Calculated properties

Compound  Symmetry  Method  Remark  Enthalpy of mixing ΔH_mix from the R-3m end members Y2CrN and Y2AlN [meV/atom]
CrAl2Y6N3  C2/m  DFT-HSE06  not the ground state; doubtful: the cell and its end members may not have kept one structure  -2.106